Computed values

With r2SCAN+D3(BJ), we obtain for InSbSe2Te (P3m1) an atomic volume of 28.1 Å^3/atom.
Calculations on Ta3Fe5 (Cmmm) with PET-OMat-S (machine-learned potential) yield an atomic volume of 13.4 Å^3/atom.
With PET-OMat-S+D3(BJ) (machine-learned potential), we obtain for Rb2Na3Br5 (C2/m) (uniaxial [001] strain of +0.5%) an atomic volume of 32.0 Å^3/atom.
With r²SCAN, we obtain for ZrTiSi3 (Cmmm) an atomic volume of 17.1 Å^3/atom.
Calculations on Si13C (Imm2) (at 10 GPa) with MEAM (force field) yield an atomic volume of 17.1 Å^3/atom.
With EAM (force field), we obtain for CuNi (Pmma) an atomic volume of 11.5 Å^3/atom.
With MACE-MPA-0 (machine-learned potential), we obtain for WOs3 (Pmmn) an atomic volume of 14.8 Å^3/atom.
Calculations on Pd2CuGa (P4/mmm) (+1.6% (001) biaxial strain) with PBEsol yield an atomic volume of 13.7 Å^3/atom.
With PET-MAD-S 1.6 (machine-learned potential), we obtain for In4P2BiSb (Pm) an atomic volume of 30.7 Å^3/atom.
Calculations on CaRuFeP2 (I-4m2) with MS-B86bl yield an atomic volume of 15.5 Å^3/atom.
Calculations on Ti4InN2S (P-6m2) with PBEsol yield an atomic volume of 12.9 Å^3/atom.
Calculations on NaIrS2 (P-3m1) with LDA yield an atomic volume of 17.2 Å^3/atom.
With vdW-DF, we obtain for Nb3P4 (Immm) an atomic volume of 16.6 Å^3/atom.
With PBEsol, we obtain for Bi3InS6 (Cmc21) an atomic volume of 24.9 Å^3/atom.
With r²SCAN, we obtain for Mg4Pd3In (P4/mmm) an atomic volume of 17.1 Å^3/atom.
With PET-OMat-S (machine-learned potential), we obtain for FeAu (P4/mmm) an atomic volume of 15.2 Å^3/atom.
With r²SCAN, we obtain for Sc3Ru2Ga (P4/mmm) (+2% (001) biaxial strain) an atomic volume of 17.5 Å^3/atom.
Calculations on CuCd2InSe4 (Cm) with SOGGA yield an atomic volume of 25.8 Å^3/atom.
Calculations on Ba2Cu2Cd2Te5 (P1) (at 1.5 GPa) with HSE06 yield an atomic volume of 30.8 Å^3/atom.
Calculations on MnAl (Pm-3m) (+1.5% uniaxial strain along [111]) with TM yield an atomic volume of 12.5 Å^3/atom.
With TM, we obtain for SrMgPd2Zn (I-4m2) an atomic volume of 20.4 Å^3/atom.
Calculations on Co3Ag2Cu2 (Cm) (P = 5 GPa) with EAM (force field) yield an atomic volume of 12.9 Å^3/atom.
Calculations on SnTe2 (R-3m) with vdW-DF-C09 (remark: doubtful: it relaxed to a cell whose proportions differ from the given one's by over 8%) yield an atomic volume of 31.3 Å^3/atom.
Calculations on P2Ir2O7 (Fd-3m) with r²SCAN yield an atomic volume of 10.6 Å^3/atom.
With PBEsol, we obtain for SrCo2B2 (Fddd) an atomic volume of 12.6 Å^3/atom.
With PBEsol, we obtain for PbSnSeTe (P4mm) (uniaxial [001] strain of +3%) an atomic volume of 30.8 Å^3/atom.
With r²SCAN, we obtain for Mg2HgZnS4 (Cm) an atomic volume of 22.6 Å^3/atom.
With PBEsol, we obtain for Cs2H4AsPO8 (C2) an atomic volume of 15.0 Å^3/atom.
Calculations on Cd3Mg2Se4Te (Imm2) with SevenNet-l3i5+D3(BJ) (machine-learned potential) yield an atomic volume of 28.6 Å^3/atom.
Calculations on Ti4NiRh (P4/mmm) (-2% (001) biaxial strain) with PBEsol yield an atomic volume of 14.2 Å^3/atom.
With TM, we obtain for AgAu2InSb2 (P-4m2) an atomic volume of 23.1 Å^3/atom.
With r²SCAN, we obtain for Co6Mg3Al2Si (Immm) (P = 1.5 GPa) an atomic volume of 11.7 Å^3/atom.